Simulation summary

According to r²SCAN+D4, lithium dihydrogen arsenate [Pna2₁, #33] has a bulk modulus of 37 GPa. At the r²SCAN+U level, Ca2MnCr2VO8 [Pc] shows a bulk modulus of 183 GPa. According to r²SCAN, Be₇Zn₇CuTlS₁₆ [R3m, #160] has a bulk modulus of 82 GPa. According to r²SCAN+D4, CuYI₄ [C2/m, #12] has a bulk modulus of 15 GPa. At the r²SCAN+rVV10 level, SrLu2S4 [Cmcm] shows a bulk modulus of 73 GPa. According to LDA, CsSeS [P-1, #2] has a bulk modulus of 20 GPa. According to r²SCAN, ZrZn3 [P63/mmc] has a bulk modulus of 112 GPa. At the r²SCAN level, PtHg [P4/mmm] shows a bulk modulus of 164 GPa. According to r²SCAN, ZnNi₄Ho [F-43m, #216] has a bulk modulus of 156 GPa. At the r²SCAN+U level, CuNdO₃ [R-3c, #167] shows a bulk modulus of 182 GPa. According to LDA, Mg6Nb21C26 [Fm-3m] has a bulk modulus of 271 GPa. At the r²SCAN+rVV10 level, ReKN₂ [Cmce, #64] shows a bulk modulus of 49 GPa. At the r²SCAN+rVV10 level, Cd₃TeS₂ [Fdd2, #43] shows a bulk modulus of 55 GPa. According to r²SCAN, BiPbKTeO₆ [R-3, #148] has a bulk modulus of 41 GPa. At the r²SCAN level, Re₅B₆ [Cmmm, #65] shows a bulk modulus of 367 GPa. According to r²SCAN, Rh₃CaTe₆ [P-31m, #162] has a bulk modulus of 42 GPa. According to r²SCAN+rVV10, CaMg2Se3 [P-3m1] has a bulk modulus of 63 GPa. According to r²SCAN, FeCo11 [P-62m] has a bulk modulus of 217 GPa. According to r²SCAN, Fe₃Mn₈H₂₂ [P-43m, #215] has a bulk modulus of 81 GPa. At the r²SCAN level, GaMoB [Cmcm, #63] shows a bulk modulus of 226 GPa. According to r²SCAN, Ru₃RhTl₄O₁₄ [R-3m, #166] has a bulk modulus of 176 GPa. At the r²SCAN level, K3Na(SeO4)2 [C2/c] shows a bulk modulus of 34 GPa. At the r²SCAN level, PtCo₃N [Cmcm, #63] shows a bulk modulus of 181 GPa. According to r²SCAN, Zr12Ge5C8 [P-62m] has a bulk modulus of 161 GPa. At the r²SCAN level, Co₃MnSi₆ [P-3m1, #164] shows a bulk modulus of 219 GPa. At the r²SCAN+rVV10 level, CdZnIn4Se4S4 [Pm] shows a bulk modulus of 40 GPa. According to r²SCAN, Nb₂Ti₂SiB₆ [P-6m2, #187] has a bulk modulus of 247 GPa. At the r²SCAN level, Fe₆Mn₂GeAs₇ [Pm, #6] shows a bulk modulus of 82 GPa. At the r²SCAN level, Tb₂BaS₄ [Pnma, #62] shows a bulk modulus of 64 GPa. According to r²SCAN+rVV10, In₂TeSe₂ [I4₁md, #109] has a bulk modulus of 18 GPa. At the r²SCAN level, Ni₄NdCaP₄ [P4/mmm, #123] shows a bulk modulus of 132 GPa. At the r²SCAN+rVV10 level, Rh₁₂InSb₁₀Se₁₃ [P3, #143] shows a bulk modulus of 128 GPa.